Simulation summary

| formula | method | remark | result |
|---|---|---|---|
| BAsO4(100) with a ZrN(100) overlayer | r²SCAN+rVV10 with HSE06 band edges | this method failed a lab check: a barrier's change between two metals on one substrate | electron barrier 2.33 eV; hole barrier 4.41 eV |
| polar orthorhombic ZrO2(100) with a Mo3Ge(100) overlayer | r²SCAN+rVV10 with HSE06 band edges | this method failed a lab check: a barrier's change between two metals on one substrate | electron barrier 1.52 eV; hole barrier 3.98 eV |
| Pd(001) bonded to Ca-terminated CaSnO3(010) | r²SCAN+rVV10 with HSE06 band edges | - | electron barrier 1.18 eV |
| GeS2(001) with a Nb(100) overlayer | r²SCAN+rVV10 with HSE06 band edges | this method failed a lab check: a barrier's change between two metals on one substrate | electron barrier 1.50 eV; hole barrier 1.96 eV |
| Cr/InAlP2(110) interface | r²SCAN with HSE06 band edges | this method failed a lab check: a barrier's change between two contacts on one III–V crystal; this method failed a lab check: a barrier's change between two nitrides or other such compounds on Si or Ge | electron barrier 0.785 eV; hole barrier 1.45 eV |
| Ca3SiO(100) with a Ca(110) overlayer | r²SCAN+rVV10 with HSE06 band edges | this method failed a lab check: a barrier's change between two metals on one substrate | electron barrier 0.238 eV; hole barrier 0.315 eV |
| ZnSnF6(01-12) with a LaRu2(110) overlayer | r²SCAN+rVV10 with HSE06 band edges | this method failed a lab check: a barrier's change between two metals on one substrate | electron barrier 0.302 eV; hole barrier 6.02 eV |
| YSb on CdTe(110) | r²SCAN with HSE06 band edges | this method failed a lab check: a barrier's change between two contacts on one III–V crystal; this method failed a lab check: a barrier's change between two nitrides or other such compounds on Si or Ge | electron barrier -0.492 eV; hole barrier 1.74 eV |
| MgB9N(10-11) with a PdSi(011) overlayer | r²SCAN+rVV10 with HSE06 band edges | this method failed a lab check: a barrier's change between two metals on one substrate | electron barrier 1.19 eV; hole barrier 1.16 eV |
| Os(0001) bonded to Si-terminated La2SiO5(010) | r²SCAN+rVV10 with HSE06 band edges | - | electron barrier 2.51 eV |
| Tl(10-10)–monolayer PtS2 interface | r²SCAN+rVV10 with HSE06 band edges | this method failed a lab check: a barrier's change between two contacts, against spectra | electron barrier 0.696 eV; hole barrier 1.95 eV |
| ZnSnAs2(110) with a ScPt3(110) overlayer | r²SCAN+rVV10 with HSE06 band edges | this method failed a lab check: a barrier's change between two metals on one substrate | electron barrier 0.225 eV; hole barrier 0.418 eV |